Calculated properties

CuAl7Ti8N16 in P-1, (10-3) surface; DFT-PBEsol; electron work function: 3.1 eV
FePd4 in I4/m, No. 87, (121) slab; DFT (r2SCAN); electron work function: 4.9 eV
Y3SnN2 in P63/mmc, No. 194, (10-12) slab; r2SCAN+rVV10; electron work function: 3.1 eV
TaBe3 in R-3m, No. 166, (11-26) slab; DFT (LDA); electron work function: 4.6 eV
Sc4TaRu5 in P4/mmm, No. 123, (111) slab; r2SCAN+rVV10; electron work function: 4.1 eV
Sc4AgCd3 in P4/mmm, (110) surface; DFT (r2SCAN); electron work function: 3.9 eV
InTaS2 in P-6m2, No. 187, (0001) slab; r2SCAN+rVV10; electron work function: 3.7 eV
ScNi5 in P6/mmm, (20-21) surface; DFT (r2SCAN); electron work function: 4.2 eV
Ti5Rh6Al in Immm, No. 71, (121) slab; DFT (LDA); electron work function: 4.3 eV
ZrCu6Si2 in P4/mmm, No. 123, (103) slab; DFT (r2SCAN); electron work function: 4.3 eV
Pt5B2 in C2/c, No. 15, (11-1) slab; r2SCAN+rVV10; electron work function: 5.2 eV
Nb4FeP in P4/mcc, (211) surface; DFT (r2SCAN); electron work function: 4.1 eV
Sc4Au3Al in R-3m, No. 166, (01-18) slab; r2SCAN+rVV10; electron work function: 3.9 eV
Sc2Ti3Si4 in Pnma, (120) surface; DFT (r2SCAN); electron work function: 4.0 eV
GeNb3Te6 in Pnma, No. 62, (010) slab; r2SCAN+D4; electron work function: 5.0 eV
ErB2C2 in P4/mbm, No. 127, (101) slab; DFT (r2SCAN); electron work function: 3.0 eV
Ti4MnRu3 in P4/mmm, No. 123, (112) slab; DFT (r2SCAN); electron work function: 4.0 eV
La4Ge7 in C2221, No. 20, (100) slab; DFT (r2SCAN); electron work function: 3.5 eV
Zr5N2 in C2/c, (111) surface; DFT-PBEsol; electron work function: 3.4 eV
CoNi3Ge8 in Pm-3m, No. 221, (111) slab, without spin polarization; RPBE; electron work function: 4.3 eV
B2 IrGa, (110) slab; DFT (r2SCAN); electron work function: 5.0 eV
HfTaVN in P4/nmm, (110) surface; DFT (r2SCAN); electron work function: 3.8 eV
Ni7Ir3 in C2/m, No. 12, (510) slab; DFT (r2SCAN); electron work function: 5.2 eV
Y11Pd4Cd9 in Cmmm, No. 65, (120) slab; DFT (r2SCAN); electron work function: 3.6 eV
Pd13S2 in P-1, No. 2, (103) slab; RPBE; electron work function: 4.8 eV
Ca2Pd3Cu in R-3m, No. 166, (10-11) slab; DFT (r2SCAN); electron work function: 2.9 eV
Ti4AlC3 in P63/mmc, No. 194, (10-12) slab; DFT-PBEsol; electron work function: 3.6 eV
FeCoSi in P-3m1, (0001) surface; DFT (r2SCAN); electron work function: 4.2 eV
PdInSb in P42/mmc, No. 131, (112) slab; DFT (r2SCAN); electron work function: 4.5 eV
Y3Tl in P63/mmc, No. 194, (10-11) slab; DFT (r2SCAN); electron work function: 3.0 eV
Mg5NbRh6 in Cmmm, No. 65, (100) slab; DFT (r2SCAN); electron work function: 4.2 eV
MgPd5Sb in P4/mmm, No. 123, (001) slab; DFT (r2SCAN); electron work function: 4.8 eV